DFT results

monoclinic TiCoNi4Al4 (space group Cm); PBEsol; lowest optical phonon at the zone centre (negative if imaginary) 124.5 cm⁻¹
rhombohedral Zr2Ti2CrN5 (space group R3m); r²SCAN; density of states within about 0.4 eV of the Fermi level 0.332 states/eV per atom; spin polarisation near the Fermi level -7.28 %; largest spin moment on one atom 2.418 μB